HSE06 on r²SCAN geometries gives an O atom (bonded to 2 In and 1 Ga; 3.29 Å from the defect) at interstitial H (charge +1; as a hydroxyl; nearest metals In at 2.6 Å, Ga at 2.8 Å, In at 2.8 Å, Ga at 3.0 Å and Ga at 3.0 Å) in a-InGaO (In:Ga = 1:1) (remark: such values missed their lab check; a learned potential made the glass) a C_Q(¹⁷O) of 5.89 MHz.

r²SCAN-D4//ωB97X-D3(BJ) gives the gas-phase reaction SiCl(CH3)3 + Si(O)(OSiH3)3 → SiCl(CH2)(CH3)2 + Si(OH)(OSiH3)3 (second reactant: a molecular model of a non-bridging oxygen, which is an Si-O radical; surface modeled: silica) (remark: not checked against measurements) an activation enthalpy at 298 K relative to the separated reactants on the doublet surface of -36.0 kJ/mol.

r²SCAN+rVV10 predicts that a single Sb adatom at a close-packed step of Mo(110) (remark: not checked against measurements; the slab's magnetism may be an artefact) has an adatom binding energy at the foot of the step, relative to the free atom (negative if bound) of -5.422 eV.

PBEsol ΔSCF on r²SCAN geometries predicts that O-site C in ordered Hf$_{0.5}$Zr$_{0.5}$O$_2$ (Pc) (polar orthorhombic phase, Hf and Zr in alternate (001) planes, charge +2, on the O site with 2 Hf at 2.12 to 2.24 Å and 2 Zr at 2.15 to 2.26 Å, atom: O with 1 C at 1.50 Å, 2 Zr at 2.14 to 2.35 Å and 1 Hf at 2.26 Å, 1.5 Å from the defect) (remark: such values missed their lab check) has an O 1s binding energy shift with respect to the corresponding site in the pristine bulk of 1.96 eV and an O 1s core-level shift with respect to the site-averaged pristine bulk value of 1.74 eV.

B2GP-PLYP-D3(BJ)//ωB97X-D3(BJ) gives the gas-phase dissociative electron attachment e⁻ + BH2(NHMe) → BH(NHMe)⁻ + H (remark: not checked against measurements) a reaction threshold energy from thermochemistry at 0 K of 4.60 eV.

r²SCAN+rVV10//rev-vdW-DF2 predicts that the bond-breaking step that turns adsorbed SiH$_3$Cl into adsorbed SiH$_3$ plus chlorine adatom on Co/Si-terminated CoSi$_2$(110) (remark: not checked against measurements) has a reaction energy E$_{rxn}$, non-interacting separate adsorbates of -1.18 eV.

transition-state theory on optB88-vdW//r²SCAN+rVV10 gives TaCl5 adsorbed on a full inhibitor layer of (dimethylamino)trimethylsilane (bound by SiMe3(NMe2) + H* → SiC3H9* + C2H7N; 0.7 per nm²) on methylated a-SiO$_2$ representing SiOCH, with surface densities of 2.8 nm⁻² for Si-CH$_3$ and 1.4 nm⁻² for OH (1.45 nm² cell) (remark: not checked against measurements; one patch of a glass that a learned potential made; the slab may have a lower form; with estimated vibrations) a log10(k$_{des}$/s⁻¹) for molecular desorption at 250 °C of 11.2, a log10(k$_{des}$/s⁻¹) for molecular desorption at 400 °C of 12.5 and a log10(k$_{des}$/s⁻¹) for molecular desorption at 550 °C of 13.2.

PBE0-D3(BJ)//ωB97X-D3(BJ) gives the gas-phase dissociative electron attachment e⁻ + SnH2(NHMe2) → SnH(NHMe2) + H⁻ (remark: not checked against measurements) a reaction threshold energy from thermochemistry at 0 K of 2.08 eV.

ωB97X-D3(BJ) gives gaseous TiF (name: titanium monofluoride) a Hirshfeld charge of the titanium atom of 0.32 e, a Hirshfeld charge of the fluorine atom of -0.32 e, a Hirshfeld spin population on the Ti atom of 2.97 and a Hirshfeld spin population on the F atom of 0.03.

rev-vdW-DF2//r²SCAN+rVV10 gives the etch reaction ZnO(s) + 2 HCl(g) + CO(g) → ZnCl2(CO)(g) + H2O(g) of bulk crystalline ZnO (P63mc) (remark: only r2SCAN+rVV10 has a lab check's verdict) an energy change of the overall reaction per etched atom of -0.26 eV.

r2SCAN meta-GGA predicts that an H at an O vacancy site in amorphous In Ga oxide with In and Ga in the atomic ratio 2:1 (charge +1, with H bonded to Ga at 1.64 Å, In at 2.26 Å, and 2.53 Å from the nearest O) (remark: a learned potential made the glass; this method's wavenumbers just missed their lab check) has an ω$_{max}$ of H (harmonic) of 1603 cm-1 and a net atomic charge of H from Bader analysis of -0.49 e.

r²SCAN+rVV10 with HSE06 band edges predicts that As-site P in ordered In$_{0.75}$Al$_{0.25}$As (P-43m) (an ordered alloy, with the pure elements as reservoirs) (remark: not checked against measurements) has a formation energy (E$_F$ = E$_g$/2) of -0.01 eV and a most stable charge state with the Fermi level at midgap of 0.00 e.